First-principles data

L12 Pt3Cr / RPBE / total magnetic moment per atom 0.68 μB/atom; vs observed: saturation moment per atom = 0.545 μB (Cu3Au type, 0 K, ordered state)
C14 Mn2Sc / HSE06+D3 / total magnetic moment per atom 0.01 μB/atom
orthorhombic perovskite sodium manganese trifluoride / HSE06+D3 (remark: in its own antiferromagnetic order) / total magnetic moment per atom 0.00 μB/atom
magnetite (Fe3O4) (space group Fd-3m) / r2SCANh / total magnetic moment per atom 0.57 μB/atom; vs observed: saturation moment per atom = 0.57 μB (inverse spinel, 0 K, rounded value)
GaVNi2 (space group Fm-3m) / PBE+D3 / total magnetic moment per atom 0.00 μB/atom
monoclinic molybdenum dioxide / DFT-PBE / total magnetic moment per atom 0.00 μB/atom
europium iron garnet (Eu3Fe5O12) / r2SCANh / total magnetic moment per atom 0.65 μB/atom; vs observed: saturation moment per atom = 0.139 μB (garnet)
brownmillerite Co2Sr2O5 (space group Ima2) / r2SCAN+D4 (remark: in its own antiferromagnetic order) / total magnetic moment per atom 0.00 μB/atom